DFT results

compound, system, functional, remark, piezoelectric modulus d33 [pm/V], piezoelectric modulus d31 [pm/V], piezoelectric modulus d15 [pm/V], "d33,f (clamped film, along c) [pm/V]"
wurtzite Zn0.67Mg0.33O with Ga on 4.17% of the cation sites and compensating vacancies on 2.08% of the cation sites, "stress-free, one quasi-random Zn29Mg16Ga2O48 cell, single domain", r2SCAN, the same calculation in r2SCAN+rVV10 missed its lab check, 15.6, -7.0, -10.4, 7.99
"Zn and Sn co-doped wurtzite GaN (25% and 25% of cation sites, respectively)", "zero pressure, one Ga24Zn12Sn12N48 SQS, single-domain state", r2SCAN, "the same calculation in r2SCAN+rVV10 missed its lab check; the gap is narrow, which makes responses unsure", 4.2, -2.1, -4.3, 2.99